Computed values

- cubic KZnF₃, K-site Ba, 1 out of 8: DFT-PBEsol (remark: doubtful) net spin moment of the cell 0.263 μB, largest spin moment on one atom 0.013 μB
- LaYP2 [R-3m]: DFT (LDA) density of states within about 0.2 eV of the Fermi level 0.114 states/eV per atom
- BaZnOS [Pca21], (100) surface, 9.4 Å film: DFT-HSE06 ionization energy 4.94 eV
- Ba-La-Co compound BaLa₂Co [P3̄m1]: DFT-HSE06 theoretical band gap 0.00 eV
- GaAl₂P₃ (gallium aluminum phosphide) [P31m], (101̄0) facet, d_slab = 5.8 Å: optB88-vdW ionization energy 6.03 eV
- Pt-Au compound PtAu₈ [I4/mmm], (001) facet, d_slab = 6.1 Å: DFT-PBEsol (remark: doubtful) density of states within about 0.2 eV of the Fermi level 0.303 states/eV per atom
- Sn₂Pb₂SeTe₃ [Cm]: PET-MAD-S 1.6 (machine-learned potential) volume 32.6 Å³/atom
- SnSb4Se7 [P21/m], In substituting for Sn, 1 in 4: r2SCAN+rVV10 substitution energy 0.30 eV